First-principles data

tetragonal TiSnPb2O6 (space group #99), uniaxially strained by +2.4% along [110]
functional: r²SCAN
calculated energy gap: 2.48 eV

tetragonal Ti2VHfO8 (space group #89), lattice parameters set to HfZrTi2O8 values
functional: PBE
average nearest-neighbor distance ⟨d_NN⟩: 1.948 angstrom
average distance from the V site to its 8 nearest neighbors: 2.166 angstrom

rhombohedral CuFe2LiO6 (space group #155)
functional: AM05
remark: not the ground state
average volume per atom: 8.8 Å³ per atom

Al2PAs (space group P-4m2)
functional: rev-vdW-DF2
average volume per atom: 22.0 Å³ per atom

trigonal HfW5CN5 (space group #156), lattice parameters set to Ti5HfCN5 values
functional: PBE
calculated energy gap: 0.00 eV

orthorhombic AlInCo4B4 (space group #65)
functional: PET-OMat-S (machine-learned potential)
ΔH_f: -0.20 eV/atom

monoclinic ordered PtSi0.25Ge0.75 (space group #6), -1.2% equibiaxial strain in (001)
functional: PBE
longest center-to-vertex distance in the Si coordination polyhedron: 2.565 angstrom
lattice strain perpendicular to the (001) planes: 2.028 %

GaLiSSe, sheet, lattice parameters set to InGaSSe values
functional: PBE
remark: doubtful
ionization energy: 3.48 eV

rhombohedral AlHfC2 (space group #166)
functional: PBEsol
calculated energy gap: 0.00 eV

EuCo2As2 (space group I4/mmm)
functional: r²SCAN
calculated energy gap: 0.00 eV

eta-Cu2In (space group P63/mmc)
functional: PET-OMat-S (machine-learned potential)
average volume per atom: 15.4 Å³ per atom

Zn3SnS2Se2, sheet
functional: PBE
calculated direct gap E_g,dir: 1.306 eV